DFT results

[rev-vdW-DF2 on r2SCAN+rVV10 geometries] vitreous Ta₃N₅, one H2O molecule, energetically preferred site in one glass model, centered 2.36 Å from the nearest atom of the unperturbed network, closest approach H–N at 1.85 Å (remark: not checked against measurements; a learned potential made the glass; bonds of the glass change; for the intact gas, which may also react with the glass): solution energy (relative to the free gas, negative if bound) = -0.57 eV
[DFT-r2SCAN] cobalt silicide (CoSi₂) (Fm3̄m), Sn_Si (remark: not checked against measurements): E_sol(Sn), μ_Sn = E_bulk(Sn), μ_Si = E_bulk(Si) = 1.73 eV
[rev-vdW-DF2 on r2SCAN+rVV10 geometries] carbon-doped oxide (SiCOH) with one CH3 per Si (amorphous Si₂₂C₂₂O₃₃H₆₆ model), one HCl molecule, energetically preferred site in one glass model, centered 2.7 Å from the nearest atom of the unperturbed network, closest approach H–O at 1.80 Å (remark: not checked against measurements; the glass is a bond-switching model): solution energy (relative to the free gas, negative if bound) = -0.49 eV
[RPBE on r2SCAN geometries] single interstitial V atom in a-TiN, inserted into the largest voids, then relaxed, average over sites (remark: not checked against measurements; a learned potential made the glass): formation energy with μ_V = E(bulk V) = -0.14 eV
[RPBE on rescaled r2SCAN geometries] Cu-Al compound CuAl₂ (I4/mcm), Bᵢ, energetically preferred site, B with 5 Al and 2 Cu neighbors, B₂H₆ as the B source, H₂ released (remark: not checked against measurements): solution energy E_sol excluding zero-point energy = 1.13 eV, solution energy with zero-point vibrational energy (ZPVE) evaluated at the r2SCAN level = 0.80 eV
[optB86b-vdW on r2SCAN geometries] TiC (Fm-3m), Ag on C's site (remark: not checked against measurements): defect formation energy of dissolved Ag, carbon chemical potential from diamond, Ag from its bulk = 5.09 eV
[DFT-r2SCAN] amorphous Si₄O₅N₂ with one added Cu atom, q = -1, midgap Fermi level, mean over the most stable site in each supercell (remark: not checked against measurements; a learned potential made the glass): formation energy with μ_Cu = E(bulk Cu) = 1.82 eV, solution energy with a gas-phase Cu atom as reference = -2.08 eV
[r2SCAN+rVV10 on rescaled r2SCAN geometries] Ta (Im3̄m), C bound to a monovacancy, 6 Ta in the C coordination shell, counting the energy to form the vacancy, C chemical potential set by diamond (remark: not checked against measurements): solution energy E_sol excluding zero-point energy = 1.50 eV